RPBE run on Co_Si at the Σ9 (221)[11̄0] STGB in fluorite-type CoSi₂, 0.79 solute atoms per nm² (remark: not checked against measurements; a lower, rearranged form isn't counted) finished: segregation energy at the most favourable site relative to the corresponding bulk CoSi₂ site, negative if bound = -0.95 eV